Simulation summary

NbOBr2 (space group C2)
functional: r2SCAN+D4
volume: 23.3 Å³/atom

Zn5I2O12 (space group R-3)
functional: DFT-r2SCAN
density: 6.32 g/cm³
cohesive energy: 3.29 eV/atom

CsSbO2 (space group C2/c), temperature: 300
functional: DFT-r2SCAN
share of the heat-carrying phonons' scattering that is by four-phonon collisions at 300 K by the Boltzmann equation in r2SCAN: 23 %
free path beyond which half of the heat is carried at 300 K by the Boltzmann equation in r2SCAN: 5.6 nm

CaSb2S4 (space group R-3m)
functional: DFT-r2SCAN
electron mass in the lightest direction: 0.23 mₑ
electron mass in the heaviest direction: 18.54 mₑ
density-of-states mass of the electrons: 0.63 mₑ
electrons' distance to the next band at their edge: 0.36 eV
electrons' least distance to the next band, among the states near their edge: 0.26 eV
hole mass in the lightest direction: 0.81 mₑ